Simulation summary

| Compound | Method | Lowest ω_opt(Γ) (< 0 if imaginary) [cm^-1] |
|---|---|---|
| M'-yttrium tantalate | PBE | 107.2 |